Simulation summary

We ran DFT (r2SCAN) on trigonal Ti<sub>2</sub>Ta<sub>4</sub>Cr<sub>11</sub>Si (P-3m1) and found that its bulk modulus B is 243 GPa. We ran DFT (r2SCAN) on rhombohedral CaVN<sub>2</sub> (R-3m) and found that its bulk modulus B is 200 GPa. When tetragonal Mg<sub>2</sub>NiB<sub>2</sub> (P4/mbm) is calculated with DFT (r2SCAN), the bulk modulus B is 123 GPa. When MnPd5 (P6/mmm) is calculated with DFT (r2SCAN), the bulk modulus B is 144 GPa. When Ba3Ti2O7 (Fmm2) is calculated with DFT (r2SCAN), the bulk modulus B is 101 GPa. We ran DFT (r2SCAN) on α-V<sub>4</sub>As<sub>3</sub> (Cmcm) and found that its bulk modulus B is 100 GPa. When orthorhombic Ta<sub>2</sub>VNi<sub>6</sub>Ga<sub>3</sub> (Immm) is calculated with DFT (r2SCAN), the bulk modulus B is 211 GPa. When double perovskite Sr<sub>2</sub>FeOsO<sub>6</sub> is calculated with r2SCAN+U, the bulk modulus B is 175 GPa.